Crystal  Symmetry  Functional  Result
tetragonal Mn₃CoRh₁₂  #123  r2SCAN meta-GGA  resistivity × MFP, worst axis 11.6 ×10⁻¹⁶ Ω m²; spin polarisation of the current 1 %
monoclinic Ca₄RhPd  #15  r2SCAN meta-GGA  DOS at the Fermi level 0.45 per eV per atom